Task: estimate the DFT-HSE06 result for a (100)-oriented Hg2ZnS3 surface (Cmc2_1) (6.0-Å-thick slab).
Answer: ionization potential (IP) 6.4 eV

Q: What does HISS give for Ni substituting for Ru (8-fold site) in Y3NbRu4 (P4/mmm) (1 in 16)?
A: The D(E) averaged from about 0.4 eV below to about 0.4 eV above EF is 0.297 states/eV per atom.